Q: What does r²SCAN+U give for TaMo2O6 (P-421m) (remark: not an altermagnet)?
A: The current spin polarization along the optimal direction is 0.00 %, the max. AM spin splitting is 0.00 eV and the mean altermagnetic band splitting is 0.000 eV.

Task: estimate the r²SCAN result for Ba₂Co₂O₅ (I4₁/amd) (remark: not an altermagnet).
Answer: current spin polarization along the optimal direction 0.00 %, max. AM spin splitting 0.00 eV and mean altermagnetic band splitting 0.000 eV

Q: What does r²SCAN+U give for V₂O₃ (Ibca) (remark: not an altermagnet, but too close in energy to one to be ranked)?
A: The current spin polarization along the optimal direction is 0.00 %, the max. AM spin splitting is 0.00 eV and the mean altermagnetic band splitting is 0.000 eV.

Q: What does r²SCAN+U give for MnFeO(PO₄) (C2/c) (remark: not an altermagnet)?
A: The current spin polarization along the optimal direction is 0.00 %, the max. AM spin splitting is 0.00 eV and the mean altermagnetic band splitting is 0.000 eV.